Simulation summary

| Compound | Case | Theory | Remark | log10 k_fwd (k_fwd in s⁻¹, adsorbed reactant) at 250 °C |
|---|---|---|---|---|
| amorphous Si3N4 with 4.3 F and 4.3 NH per nm² | reaction F* + MoCl5 → Cl* + MoFCl4, 1.16 nm² cell, gas at 10 Pa | transition-state theory on rev-vdW-DF2//r2SCAN+rVV10 | this method missed its lab check on sticking probabilities; a lower path may exist; its edge-sharing tetrahedra may be unusually reactive; one patch of a glass that a learned potential made; the slab has a lower form; with estimated vibrations | 0.5 |
| low-cristobalite SiO2(101) carrying 4.9 surface-bound Cl per nm² | reaction BuSH → SBu* + H* (by S-H scission, opening one of the surface's Si-O bonds; BuSH = butanethiol), cell footprint 1.63 nm², gas pressure set to 10 Pa | transition-state theory on ωB97M-V//r2SCAN+rVV10 | r2SCAN+rVV10 missed its lab check on sticking probabilities; a lower path may exist; with estimated vibrations | -9.7 |
| amorphous Al2O3 film surface with an areal OH density of 7.2/nm² | reaction O-[C3H9Si]* + Ru(EtCp)2 → O-Ru(EtCp)* + [C3H9Si]EtCp (Ru(EtCp)2 = bis(ethylcyclopentadienyl)ruthenium) at a full inhibitor layer of (dimethylamino)trimethylsilane (bound by SiMe3(NMe2) + H* → SiC3H9* + C2H7N; 2.7 per nm²), cell footprint 1.11 nm², gas pressure set to 10 Pa | transition-state theory on ωB97M-V//r2SCAN+rVV10 | not checked against measurements; a higher saddle may lie on the way; from a constrained structure, not a true saddle; one patch of a glass that a learned potential made; the slab has a lower form; with estimated vibrations | -28.7 |
| bare (0001) face of ruthenium | reaction Ru(C6H6)(chd) → Ru(chd)* + C6H6* (Ru(C6H6)(chd) = (benzene)(1,3-cyclohexadiene)ruthenium) at a full inhibitor layer of acetic acid (bound by AcOH → C2H3O2* + ½ H2; 7.6 per nm²), less one molecule per cell,, cell footprint 1.57 nm², gas pressure set to 10 Pa | transition-state theory on optB88-vdW//r2SCAN+rVV10 | not checked against measurements; a structure isn't fully relaxed; a surface atom is drawn up, over an unknown barrier; from a constrained structure, not a true saddle; its electronic state is in doubt; with estimated vibrations | -51.1 |
| bare (110) face of molybdenum | reaction [C4H7O]* + HfCl4 → Cl* + [C4H7O]HfCl3* at a full inhibitor layer of butanal (bound by butanal → C4H7O* + ½ H2; 5.9 per nm²), cell footprint 1.54 nm², gas pressure set to 10 Pa | transition-state theory on optB88-vdW//r2SCAN+rVV10 | not checked against measurements; a higher saddle may lie on the way; an unconfirmed saddle; with estimated vibrations | -4.0 |
| amorphous HfO2 film surface with an areal OH density of 6.7/nm² | reaction [C4H9S]* + Ru(EtCp)2 → EtCp* + [C4H9S]Ru(EtCp) (Ru(EtCp)2 = bis(ethylcyclopentadienyl)ruthenium) at a full inhibitor layer of butanethiol (bound by BuSH + OH* → C4H9S* + H2O; 3.3 per nm²), less one molecule per cell,, cell footprint 1.19 nm², gas pressure set to 10 Pa | transition-state theory on ωB97M-V//r2SCAN+rVV10 | not checked against measurements; a lower path may exist; from a constrained structure, not a true saddle; one patch of a glass that a learned potential made; the constraint may raise the top; the true top may be higher; with estimated vibrations | -26.2 |
| amorphous InGaZnO4 film surface with an areal OH density of 6.9/nm² | reaction O-[C3H9Si]* + Ru(EtCp)2 → O-Ru(EtCp)* + [C3H9Si]EtCp (Ru(EtCp)2 = bis(ethylcyclopentadienyl)ruthenium) at a full inhibitor layer of (dimethylamino)trimethylsilane (bound by SiMe3(NMe2) + H* → SiC3H9* + C2H7N; 3.4 per nm²), less one molecule per cell,, cell footprint 1.16 nm², gas pressure set to 10 Pa | transition-state theory on optB88-vdW//r2SCAN+rVV10 | not checked against measurements; from a constrained structure, not a true saddle; one patch of a glass that a learned potential made; the slab has a lower form; with estimated vibrations | -42.3 |
| bare (110) face of tungsten | reaction [S]* + HfCp(NMe2)3 → NMe2* + [S]Hf(C5H5)(NMe2)2* (HfCp(NMe2)3 = (cyclopentadienyl)tris(dimethylamido)hafnium) at a full inhibitor layer of benzenethiol (bound by PhSH → C6H5* + S* + ½ H2; 2.0 per nm²), cell footprint 1.48 nm², gas pressure set to 10 Pa | transition-state theory on optB88-vdW//r2SCAN+rVV10 | not checked against measurements; from a constrained structure, not a true saddle; with estimated vibrations | -12.2 |